First-principles data

Sc2VAlN (P4/mmm)
functional: MS2
volume: 16 Å³ per atom